Simulation summary

Calculations on N-precovered Mo(321) (10.8 N per nm²) with adsorbed CO (1.11 nm² of surface per periodic cell) with rev-vdW-DF2 (remark: the surface itself rearranges; the layer rearranges into a lower form than its reference; the search may have missed a lower arrangement of the layer) yield a d_min(C–Mo), adsorbate C to surface Mo of 2.02 Å and a d(C–O) in the adsorbate of 1.17 Å.